DFT results

| Crystal | Theory | Shortest interfacial contact distance [Å] | Interface dipole barrier [eV] |
|---|---|---|---|
| cubic PtAl (100)/rhombohedral Ga$_2$O$_3$ (10$\bar{1}$1) stack | r2SCAN+rVV10 | 1.80 | -0.49 |
| cubic CoAl (110)/cubic TiCoSb (110) stack | r2SCAN+rVV10 | 2.44 | 1.08 |